OH-covered Cu₂O(100) (5.6 bridging OH per nm²), a model for native Cu oxide, TiCl4 adsorbed, surface cell area 1.43 nm² | transition-state theory on HSE06-D3(BJ)//r²SCAN+rVV10 (remark: not checked against measurements; includes a rearrangement of the surface) | Arrhenius activation energy of molecular desorption (250 °C) 1.15 eV | log10 of the rate constant of molecular desorption in s⁻¹ (150 °C) 2.9 | log10 of the rate constant of molecular desorption in s⁻¹ (250 °C) 5.5 | log10 of the rate constant of molecular desorption in s⁻¹ (350 °C) 7.3 | log10 of the rate constant of molecular desorption in s⁻¹ (450 °C) 8.5
a-Al₂O₃ (7.2 OH/nm²), trimethylaluminium adsorbed on a full inhibitor layer of acetic acid (bound by AcOH + OH* → C2H3O2* + H2O; 5.4 per nm²), 10 Pa gas pressure, 1.11 nm² cell | transition-state theory on ωB97M-V//r²SCAN+rVV10 (remark: not checked against measurements; one patch of a glass that a learned potential made; the reference layer relaxed to a lower form; the slab has a lower form; with estimated vibrations) | log10 of the equilibrium fractional coverage by the intact molecule, ignoring reactions (250 °C) -1.8
the reaction CH3* → CH2* + H* on Mo(111) | rev-vdW-DF2 (remark: this method missed its lab check) | activation barrier from the adsorbed reactant 0.70 eV
parallel bilayer of HfSe2 sliding from AbC AbC to AbC BcA stacking, site letters run upward through the stack, cations lowercase and anions uppercase | LDA (remark: not checked against measurements; rough, as the gap is nearly or fully closed) | sliding barrier (out of AbC AbC stacking) 47.56 meV per unit cell | sliding barrier per area (out of AbC AbC stacking) 4.068 meV/Å² | sliding barrier (out of AbC BcA stacking) 0.96 meV per unit cell | peak interlayer shear stress (out of AbC AbC stacking) 685 MPa
otherwise H-covered Si(001)-2×1, band of the Ge-H stretch of GeH bonded to Ge and two Si (one mode per cell) at the reacting site after the step NH3(g) → NH2* + H* (at the two atoms of one dimer (bare Ge and bare Ge)), 2.4 nm² cell | rev-vdW-DF2 (remark: the product may have lower forms) | mean length of the stretching bonds 1.552 Å
freestanding (110)-oriented tetragonal ZrO₂ (P42/nmc) thin film with a thickness of 6 cation layers, Miller indices based on a 3.6 × 3.6 × 5.2 Å unit cell, relaxed in-plane lattice constants, areas taken before relaxation, unpassivated | r²SCAN+rVV10 (remark: not checked against measurements) | lower principal in-plane strain from the bulk's lattice (positive if tensile) -2.32 % | higher principal in-plane strain from the bulk's lattice (positive if tensile) -0.79 % | energy gained by relaxing the in-plane lattice 25.5 meV per cation
gamma titanium aluminide | r²SCAN (remark: not checked against measurements) | Fermi surface area summed over both spins 33.7 Å⁻² | mean Fermi velocity 4.66 ×10⁵ m/s | density of states at the Fermi level 0.773 states/(eV atom)
amorphous InGaZnO4 (cooled at 3 K/ps), O atom (bonded to 3 In and 1 Ga; 3.02 Å from the defect) at interstitial H (charge -1; as a hydroxyl; nearest metals In at 2.5 Å, In at 2.5 Å, In at 2.7 Å, Zn at 2.8 Å and Zn at 2.8 Å) | r²SCAN (remark: such values missed their lab check; a learned potential made the glass; it may ionize in a larger cell; metals trap two of the electrons, and in HSE06 such forms are almost never as stable as charge +1; includes a lasting rearrangement of the glass) | quadrupole coupling C_Q of ¹⁷O -2.35 MHz | field-gradient asymmetry η 0.33
amorphous In-Ga-Zn oxide (In:Ga:Zn = 1:2:1), Ga atom (bonded to 4 O; 3.60 Å from the defect) at an O vacancy (charge +2; the missing O was bonded to 1 In, 1 Ga and 1 Zn; nearest metals Zn at 2.1 Å, Ga at 2.7 Å, In at 2.9 Å, Zn at 3.4 Å and Ga at 3.5 Å) | r²SCAN (remark: such values missed their lab check; a learned potential made the glass; includes a lasting rearrangement of the glass) | quadrupole coupling C_Q of ⁷¹Ga 22.7 MHz | field-gradient asymmetry η 0.20
cobalt aluminide in #221, V_Co–O complex, O coordinated by 1 Co and 4 Al | r²SCAN+rVV10 on rescaled r²SCAN geometries (remark: not checked against measurements; run without spin, though r2SCAN would give the crystal moments) | binding energy of interstitial O to the vacancy (positive if they attract, without zero-point energy) 2.17 eV | binding energy of interstitial O to the vacancy (positive if they attract, with zero-point energy from r2SCAN) 2.17 eV
hydroxylated m-HfO₂ (001) surface, bridging OH density 7.6 nm⁻², following replacement of 0.9 OH nm⁻² by F, 1.05 nm² supercell | RPBE//r²SCAN+rVV10 | shift of the vacuum level from the unmodified surface (against the potential deep in the slab) 0.15 eV
gas-phase reaction e + CH₃CHF₂ → CH₃CHF + F⁺ + 2e, parent molecule: 1,1-difluoroethane | ωB97M-V//ωB97X-D3(BJ) | thermochemical threshold energy at 0 K 22.62 eV